| formula | case | method | remark | isotropic hf interaction constant a of ⁶⁹Ga [MHz] | anisotropic part (A∥ − a$_{iso}$)/2 of the ⁶⁹Ga hyperfine interaction [MHz] |
|---|---|---|---|---|---|
| wurtzite GaN | gallium-site vacancy adjacent to nitrogen-site oxygen, charge 0, spin 1, about Cs symmetry, nucleus: Ga with 4 N at 1.92 to 1.95 Å, 1.92 Å from the atom with the most spin, mean of 2 alike, the lower in isotropic coupling's size of 2 such | r²SCAN on HSE06 geometries | the ground state is unsure; the isotropic part lacks core polarization; in a test radical the isotropic part was over 25% off the all-electron value | -50.7 | 0.45 |